Computed values

(0001)-oriented trigonal Hf20InC16Sb8 surface (space group P-3m1) / r2SCAN+rVV10 / workfunction: 3.99 eV
(110)-oriented tetragonal ZrVZn4 surface (space group P4/mmm) / r2SCAN / workfunction: 3.98 eV